First-principles data

We ran r²SCAN+rVV10 on the band of the bend of OH bonded to Si (the highest in wavenumber of 3 such; one mode per cell) at the reacting site before the step O-Ru(C5H5)(CO)2* + H2O → O-Ru(OH)(CO)2* + CpH (earlier: RuCpEt(CO)2 binds at O-H and loses Et as C2H6) on alpha-cristobalite SiO2 (101) surface carrying 4.9 × 10¹⁴ single silanols/cm² (supercell cross-section 1.6 nm²) (remark: not checked against measurements) and found that its infrared intensity (per cell, field normal to the surface) is 51 km/mol.
When the band of the symmetric B-Cl stretch of Cl bonded to B (mixed with the Si-B stretch of B bonded to two Cl and Si; the higher in wavenumber of 2 such; one mode per cell) at the reacting site after the step BCl3(g) → BCl2* + Cl* (at two bonded surface atoms (bare Si and bare Si)) on otherwise H-covered Si(110) (1.3 nm² cell) is calculated with GGA-PBEsol (remark: not checked against measurements; the product may have lower forms), the infrared intensity (per cell, field normal to the surface) is 50 km/mol.